Computed values

orthorhombic Li3Be3As2P (No. 67) / DFT-r2SCAN / magnetic moment 0.00 μ_B/atom
orthorhombic Mg2Si5O12 (No. 23) / DFT-r2SCAN / magnetic moment 0.00 μ_B/atom
Pb8S11 (C2) / optB86b-vdW / magnetic moment 0.00 μ_B/atom
monoclinic FeAu2RhO4 (No. 10) / r²SCAN+U / magnetic moment 0.00 μ_B/atom
hexagonal germanium telluride (GeTe) (No. 186) / r²SCAN+rVV10 / magnetic moment 0.00 μ_B/atom
In2SbSe2 (C2/m) / r²SCAN+rVV10 / magnetic moment 0.00 μ_B/atom
hexagonal BaPb2 (No. 194) / DFT-r2SCAN / magnetic moment 0.00 μ_B/atom
cubic RbK3PbGe3 (No. 218) / DFT-r2SCAN / magnetic moment 0.00 μ_B/atom